First-principles data

r2SCAN on an unrelaxed geometry taken from a crystal predicts that gaseous Y(C9H15O2)3(phen) (C9H15O2 has SMILES CC(C)C(=O)C=C([O-])C(C)C) (from the crystal with space group P21/c, 4 formula units per primitive cell, hypothetical packing copied from the Dy analogue) has an energy gap E(S = 1) − E(S = 0) of 274 kJ/mol.

r2SCAN on an unrelaxed geometry taken from a crystal gives gaseous Zr(C15H27N2)(C7H7) (C15H27N2 has SMILES CC(C)(C)c1nc(C(C)(C)C)c(C(C)(C)C)[n-]1, C7H7 has SMILES C1=CC=C[CH-]C=C1) (derived from the crystal (space group P21/c, 4 formula units per primitive cell)) an energy gap E(S = 1) − E(S = 0) of 181 kJ/mol.

r2SCAN on an unrelaxed geometry taken from a crystal gives gaseous Ti(C9H19O4Si2)2(OSiMe3)2 (C9H19O4Si2 has SMILES C[Si](C)(C)OC(=O)C=C([O-])O[Si](C)(C)C) (of the crystal in space group C2/c, Z = 2 (primitive cell), hypothetical packing adopted from the Zr analogue) an energy gap E(S = 1) − E(S = 0) of 246 kJ/mol.